Simulation summary

r²SCAN+rVV10 gives AgGe₂SbTe₄ (space group #42) a volume of 27.7 Å³ per atom.
r2SCAN meta-GGA predicts that LaMgSi (space group #12) has a volume of 24.8 Å³ per atom.
r2SCAN meta-GGA gives CsCuScF₆ (space group #74) a volume of 16.6 Å³ per atom.
r²SCAN+rVV10 predicts that Rb₃K₃HgBr₈ (space group #166) has a volume of 38.7 Å³ per atom.